{"formula": "CdMgTe2", "sg": "No. 115", "xc": "WC", "elastic stiffness constant C13 [GPa]": 35.11, "elastic stiffness constant C33 [GPa]": 48.94, "elastic stiffness constant C44 [GPa]": 16.54, "VRH Poisson's ratio": 0.364, "polycrystalline P-wave velocity [km s⁻¹]": 3.432, "polycrystalline shear wave velocity [km s⁻¹]": 1.589}
{"formula": "HfCdMg2", "sg": "P4/mmm", "case": "on the lattice of TiCdMg2", "xc": "DFT-HSE06", "elastic stiffness constant C13 [GPa]": 58.38, "elastic stiffness constant C33 [GPa]": 133.3, "elastic stiffness constant C44 [GPa]": 66.33, "VRH Poisson's ratio": 0.364}
{"formula": "S5TeZn6", "sg": "No. 157", "xc": "DFT-PBEsol", "elastic stiffness constant C13 [GPa]": 42.50, "elastic stiffness constant C33 [GPa]": 139.8, "elastic stiffness constant C44 [GPa]": 26.05, "VRH Poisson's ratio": 0.310, "polycrystalline P-wave velocity [km s⁻¹]": 4.982, "polycrystalline shear wave velocity [km s⁻¹]": 2.615}
{"formula": "NbIr", "sg": "P4/mmm", "xc": "DFT-PBEsol", "elastic stiffness constant C13 [GPa]": 216.2, "elastic stiffness constant C33 [GPa]": 468.1, "elastic stiffness constant C44 [GPa]": 149.1, "VRH Poisson's ratio": 0.319, "polycrystalline P-wave velocity [km s⁻¹]": 5.384, "polycrystalline shear wave velocity [km s⁻¹]": 2.776}
{"formula": "KTaO2", "sg": "R3m", "xc": "DFT-PBEsol", "elastic stiffness constant C13 [GPa]": 51.56, "elastic stiffness constant C33 [GPa]": 312.7, "elastic stiffness constant C44 [GPa]": 62.30, "VRH Poisson's ratio": 0.247, "polycrystalline P-wave velocity [km s⁻¹]": 5.821, "polycrystalline shear wave velocity [km s⁻¹]": 3.375}
{"formula": "Fe3Co4Si", "sg": "I4/mmm", "xc": "DFT-r2SCAN", "elastic stiffness constant C13 [GPa]": 151.0, "elastic stiffness constant C33 [GPa]": 323.5, "elastic stiffness constant C44 [GPa]": 156.4, "highest spin magnetic moment among all atomic sites [μ_B]": 3.147, "VRH Poisson's ratio": 0.255, "polycrystalline P-wave velocity [km s⁻¹]": 6.830}
{"formula": "HfO3Zn", "sg": "No. 161", "xc": "DFT-PBEsol", "elastic stiffness constant C13 [GPa]": 128.5, "elastic stiffness constant C33 [GPa]": 258.4, "elastic stiffness constant C44 [GPa]": 79.72, "VRH Poisson's ratio": 0.315, "polycrystalline P-wave velocity [km s⁻¹]": 5.875, "polycrystalline shear wave velocity [km s⁻¹]": 3.052}
{"formula": "Ag3FrRb2Sb2", "sg": "No. 166", "xc": "DFT-PBEsol", "elastic stiffness constant C13 [GPa]": 14.09, "elastic stiffness constant C33 [GPa]": 33.82, "elastic stiffness constant C44 [GPa]": 12.91, "VRH Poisson's ratio": 0.282, "polycrystalline P-wave velocity [km s⁻¹]": 2.375, "polycrystalline shear wave velocity [km s⁻¹]": 1.309}
{"formula": "Al2Co4CrNi", "sg": "No. 166", "xc": "DFT-r2SCAN", "elastic stiffness constant C13 [GPa]": 90.38, "elastic stiffness constant C33 [GPa]": 427.2, "elastic stiffness constant C44 [GPa]": 84.01, "highest spin magnetic moment among all atomic sites [μ_B]": 1.595, "VRH Poisson's ratio": 0.290, "polycrystalline P-wave velocity [km s⁻¹]": 6.735}
{"formula": "ISbSr2", "sg": "No. 166", "xc": "DFT-HSE06", "elastic stiffness constant C13 [GPa]": 13.65, "elastic stiffness constant C33 [GPa]": 31.74, "elastic stiffness constant C44 [GPa]": 12.32, "VRH Poisson's ratio": 0.255, "polycrystalline P-wave velocity [km s⁻¹]": 3.061, "polycrystalline shear wave velocity [km s⁻¹]": 1.756}
{"formula": "Fe3Pt4Cu", "sg": "P4/mmm", "xc": "DFT-r2SCAN", "elastic stiffness constant C13 [GPa]": 177.4, "elastic stiffness constant C33 [GPa]": 284.4, "elastic stiffness constant C44 [GPa]": 101.2, "highest spin magnetic moment among all atomic sites [μ_B]": 3.306, "VRH Poisson's ratio": 0.332, "polycrystalline P-wave velocity [km s⁻¹]": 4.612}
{"formula": "PtRu", "sg": "No. 166", "xc": "DFT (LDA)", "elastic stiffness constant C13 [GPa]": 202.5, "elastic stiffness constant C33 [GPa]": 630.0, "elastic stiffness constant C44 [GPa]": 173.3, "VRH Poisson's ratio": 0.291, "polycrystalline P-wave velocity [km s⁻¹]": 5.643, "polycrystalline shear wave velocity [km s⁻¹]": 3.062}
{"formula": "Ca2AuP", "sg": "R3m", "xc": "DFT-HSE06", "elastic stiffness constant C13 [GPa]": 21.56, "elastic stiffness constant C33 [GPa]": 55.58, "elastic stiffness constant C44 [GPa]": 14.80, "VRH Poisson's ratio": 0.290, "polycrystalline P-wave velocity [km s⁻¹]": 3.629, "polycrystalline shear wave velocity [km s⁻¹]": 1.972}
{"formula": "S2Sc2Se", "sg": "No. 160", "xc": "r2SCAN+D3(BJ)", "elastic stiffness constant C13 [GPa]": 13.47, "elastic stiffness constant C33 [GPa]": 49.35, "elastic stiffness constant C44 [GPa]": 12.01, "VRH Poisson's ratio": 0.248}
{"formula": "Ti2Rh2CoCuAl2", "sg": "P-4m2", "xc": "DFT-r2SCAN", "elastic stiffness constant C13 [GPa]": 149.2, "elastic stiffness constant C33 [GPa]": 248.9, "elastic stiffness constant C44 [GPa]": 110.4, "highest spin magnetic moment among all atomic sites [μ_B]": 1.421, "local orbital moment on the most magnetic species [μ_B]": 0.034, "VRH Poisson's ratio": 0.306}
{"formula": "Be2CdMgSe4", "sg": "No. 156", "xc": "DFT-r2SCAN", "elastic stiffness constant C13 [GPa]": 37.86, "elastic stiffness constant C33 [GPa]": 144.2, "elastic stiffness constant C44 [GPa]": 15.26, "VRH Poisson's ratio": 0.332, "polycrystalline P-wave velocity [km s⁻¹]": 4.536, "polycrystalline shear wave velocity [km s⁻¹]": 2.275}